ωB97M-V/SMD//B3LYP-D4 gives the intermediate in the aqueous cleavage of the Ga-O bond of Ga(OH)2(H2O)-OZn(OH)(H2O)2 (a cluster model of an oxide of In, Ga, Zn or Sn, such as IGZO or ITO) by HF (3 further explicit waters, etchant at 1 mol/L, a path on which the metal first binds the new group; at this point: with the bond whole and a new group other than water on the metal) a Wiberg bond index of the Ga–O bond to the leaving group of 0.58, an IAO net charge q(Ga) of the central atom of 1.42 e, an IAO atomic charge on the departing O atom of -0.96 e and a WBI(Ga–F, new bond) of 0.57.
ωB97M-V/SMD//B3LYP-D4 predicts that the second transition state in the aqueous cleavage of the Ga-O bond of Ga(OH)2(H2O)-OIn(OH)2(H2O) (a cluster model of an oxide of In, Ga, Zn or Sn, such as IGZO or ITO) by HF (3 further explicit waters, etchant at 1 mol/L, a path on which the metal first binds the new group; at this point: Ga-O breaks) has a Wiberg bond index of the Ga–O bond to the leaving group of 0.08, an IAO net charge q(Ga) of the central atom of 1.38 e and an IAO atomic charge on the departing O atom of -0.94 e.
ωB97M-V/SMD//B3LYP-D4 gives the first intermediate in the aqueous cleavage of the Ga-O bond of Ga(OH)2(H2O)-OGa(OH)2(H2O) (a cluster model of Ga2O3) by oxalic acid (3 further explicit waters, etchant at 1 mol/L, a path on which the metal first binds the new group; at this point: with the bond whole and a new group other than water on the metal) a Wiberg bond index of the Ga–O bond to the leaving group of 0.46, an IAO net charge q(Ga) of the central atom of 1.34 e and an IAO atomic charge on the departing O atom of -0.83 e.
ωB97M-V/SMD//B3LYP-D4 predicts that the first transition state in the aqueous cleavage of the Ga-O bond of Ga(OH)2(H2O)-OZn(OH)(H2O)2 (a cluster model of an oxide of In, Ga, Zn or Sn, such as IGZO or ITO) by HF2⁻ (3 further explicit waters, etchant at 1 mol/L, a path on which the metal first binds the new group; at this point: Ga-F forms) has a Wiberg bond index of the Ga–O bond to the leaving group of 0.54, an IAO net charge q(Ga) of the central atom of 1.31 e, an IAO atomic charge on the departing O atom of -0.96 e and a Wiberg index of the developing Ga···F bond of 0.14.
ωB97M-V/SMD//B3LYP-D4 predicts that the second transition state in the aqueous cleavage of the Ga-O bond of [Ga(OH)3-OSi(OH)3]⁻ (a cluster model of a silicate of Ga) by F⁻ (3 further explicit waters, etchant at 1 mol/L, a path on which the metal first binds the new group; at this point: Ga-O breaks) (remark: continuum solvation is poor at so high a charge) has a Wiberg bond index of the Ga–O bond to the leaving group of 0.12, an IAO net charge q(Ga) of the central atom of 1.34 e and an IAO atomic charge on the departing O atom of -1.04 e.
ωB97M-V/SMD//B3LYP-D4 gives the first transition state in the aqueous cleavage of the Ga-O bond of Ga(OH)F(H2O)-OGa(OH)2(H2O) (a cluster model of Ga2O3) by H2O2 (keeping its O-O bond) (3 further explicit waters, etchant at 1 mol/L, a path on which the metal first binds the new group; at this point: Ga-O forms) a Wiberg bond index of the Ga–O bond to the leaving group of 0.54, an IAO net charge q(Ga) of the central atom of 1.45 e, an IAO atomic charge on the departing O atom of -0.83 e and a Wiberg index of the developing Ga···O bond of 0.04.
ωB97M-V/SMD//B3LYP-D4 gives the second transition state in the aqueous cleavage of the Ga-O bond of Ga(OH)2(H2O)-OSn(OH)3 (a cluster model of an oxide of In, Ga, Zn or Sn, such as IGZO or ITO) by F⁻ (3 further explicit waters, etchant at 1 mol/L, a path on which the metal first binds the new group; at this point: Ga-O breaks) a Wiberg bond index of the Ga–O bond to the leaving group of 0.07, an IAO net charge q(Ga) of the central atom of 1.38 e and an IAO atomic charge on the departing O atom of -0.92 e.